According to HSE06 ΔSCF on r2SCAN geometries, an In atom (with a share of the trapped electrons; neighbours O at 2.07, 2.20, 2.28 and 2.44 Å; nearest metal Ga at 2.57 Å; 2.84 Å from the defect) at interstitial H (charge -1; as a hydroxyl; nearest metals Ga at 2.4 Å, Ga at 2.5 Å, Zn at 2.6 Å, Zn at 2.7 Å and In at 2.8 Å) in amorphous InGaZnO_x (In/Ga/Zn molar ratio 1/3/2) (remark: not checked against measurements; a learned potential made the glass; metals trap two of the electrons, and in HSE06 such forms are almost never as stable as charge +1; without the cell's charged background, about 0.2 eV higher per unit of positive charge) has a core-level In 3d binding-energy shift (relative to its element's mean in the defect-free film) of -0.28 eV.

At the ωB97M-V with measured sublimation enthalpies and rev-vdW-DF2's formation energy of the solid level, the reaction MoOCl4(g) + 6 SiHCl3(g) + H2(g) → MoSi2(s) + 4 SiCl4(g) + 6 HCl(g) + H2O(g) (remark: this method missed its lab check) shows a reaction enthalpy at 298 K of -1.17 eV.

According to DFT (LDA), Mn at the interface of a Σ13 (320)[001] symmetric tilt bicrystal of fcc Cu (on Cu sites, solute coverage 4.34 atoms/nm²) has a magnetic moment of the Mn solute of 3.73 μB.

At the PBE0-D3(BJ)//ωB97X-D3(BJ) level, the gas-phase dissociative ionization e⁻ + SnMe2I → SnMe2⁺ + I + 2 e⁻ (remark: not checked against measurements) shows a thermochemical threshold energy at 0 K of 9.54 eV.